Ge2Si (P-3m1), +1.5% biaxial strain in the (0001) plane | TASK | calculated band-gap energy 0.81 eV
Be3Hg2ZnS6 (beryllium mercury zinc sulfide) (P3m1) | PBEsol | lowest optical-branch frequency at the BZ center (negative for an imaginary mode) 14.55 cm-1
Rb2NaIrCl6 (rubidium sodium iridium chloride) (I4/m) | HSE06 | lowest optical-branch frequency at the BZ center (negative for an imaginary mode) 24.74 cm-1
LaNi2BiC (Cmcm) | PBEsol | Debye temperature from elastic constants 275.6 K
Ga2SSe2 (Cm) | PBEsol | compression modulus 33 GPa
Hf2N2S (P-3m1), +1.5% uniaxial strain along [0001] | r2SCAN | cell volume per atom 14.2 A^3/atom
Hf2S3Se3Zr (P3m1), on the lattice of ZrPt2S3Se3 | optB88-vdW | calculated minimum direct energy gap 0.910 eV
RuNiGe2 (ruthenium nickel germanide) (P4/mmm) | MACE-MPA-0 (machine-learned potential) | formation energy -0.12 eV atom⁻¹